DFT results

## YPdCuSn2 (I-4m2)
r2SCAN results
energy width ΔE of the hyperbolic window: 0.00 eV
⟨ε_2^inter⟩ (800–2500 nm): 19

## Ba2Pt3Sn4Ge (P-4m2)
r2SCAN results
energy width ΔE of the hyperbolic window: 0.00 eV
⟨ε_2^inter⟩ (800–2500 nm): 42

## Ni2PtSe6 (C2/m)
r2SCAN+rVV10 results
energy width ΔE of the hyperbolic window: 0.00 eV
⟨ε_2^inter⟩ (800–2500 nm): 32

## TaNbMo4 (Cmmm)
r2SCAN results
energy width ΔE of the hyperbolic window: 0.00 eV
⟨ε_2^inter⟩ (800–2500 nm): 39

## Y4Mg3Fe (P4/mmm)
r2SCAN results
energy width ΔE of the hyperbolic window: 0.00 eV
⟨ε_2^inter⟩ (800–2500 nm): 27

## PdGa4 (P-421c)
r2SCAN results
energy width ΔE of the hyperbolic window: 0.00 eV
⟨ε_2^inter⟩ (800–2500 nm): 66

## MgNi3Zn2 (P4/mmm)
r2SCAN results
energy width ΔE of the hyperbolic window: 0.00 eV
⟨ε_2^inter⟩ (800–2500 nm): 29

## Sc2PdAl6 (P-3m1)
r2SCAN results
energy width ΔE of the hyperbolic window: 0.00 eV
⟨ε_2^inter⟩ (800–2500 nm): 42

## Rh3Zn3Sb (R-3m)
r2SCAN results
energy width ΔE of the hyperbolic window: 0.00 eV
⟨ε_2^inter⟩ (800–2500 nm): 34

## Ni2SbTe (P-3m1)
r2SCAN+rVV10 results
energy width ΔE of the hyperbolic window: 0.00 eV
⟨ε_2^inter⟩ (800–2500 nm): 41

## La2Pd3AgSn4 (P-4m2)
r2SCAN results
energy width ΔE of the hyperbolic window: 0.00 eV
⟨ε_2^inter⟩ (800–2500 nm): 24

## SrLa2Ag2Al7 (R-3m)
r2SCAN results
energy width ΔE of the hyperbolic window: 0.00 eV
⟨ε_2^inter⟩ (800–2500 nm): 36